free-standing (011) slab of polar orthorhombic (Pca21) Hf0.5Zr0.5O2 with 8 cation layers, polar axis c, Hf and Zr in alternate planes, 1×2 cell, with 1 × (OH⁻ added on the positive face and H⁺ added on the negative face) per 75 Å² cell | r²SCAN on r²SCAN+rVV10 geometries (remark: not checked against measurements; sensitive to the arrangement of H) | electron potential energy in vacuum outside the positive polar surface minus that outside the negative one -0.11 eV
free-standing (101) slab of polar orthorhombic (Pca21) HfO2 with 8 cation layers, polar axis c, with 3 HCl taken up on each face per 36 Å² cell | PBEsol on r²SCAN+rVV10 geometries (remark: not checked against measurements; it may have no barrier to the lower form; sensitive to the arrangement of H; only metastable) | electron potential energy in vacuum outside the positive polar surface minus that outside the negative one -0.53 eV
a free-standing (001) film of 6 cation layers cut from polar orthorhombic (Pca21) ZrO2, polar axis c, with 1 × (O added as a peroxide) on each face per 27 Å² cell, faces named by its polarization as cut | HSE06 on r²SCAN+rVV10 geometries (remark: not checked against measurements; the film left that phase as it relaxed, and what it became depends on the search) | electron potential energy in vacuum outside the positive polar surface minus that outside the negative one 0.00 eV
6-cation-layer free-standing (0001) slab of hexagonal wurtzite GaN (P63mc), 2×2 cell, with 1 × (NH2⁻ added on the positive face and H⁺ added on the negative face) per 35 Å² cell | PBEsol on r²SCAN+rVV10 geometries (remark: not checked against measurements; unsure, as the film's gap is nearly or fully closed in r2SCAN+rVV10; without spin, though a triplet is lower in r2SCAN+rVV10; it may have no barrier to the lower form; sensitive to the arrangement of H; only metastable) | electron potential energy in vacuum outside the positive polar surface minus that outside the negative one -2.43 eV
a free-standing (0001) film of 6 cation layers cut from wurtzite (P63mc) AlN, 2×2 cell, with 1 × (OH⁻ added on the positive face and H⁺ added on the negative face) per 33 Å² cell | PBEsol on r²SCAN+rVV10 geometries (remark: not checked against measurements; unsure, as the film's gap is nearly or fully closed in r2SCAN+rVV10; it may have no barrier to the lower form; sensitive to the arrangement of H; only metastable) | electron potential energy in vacuum outside the positive polar surface minus that outside the negative one -3.24 eV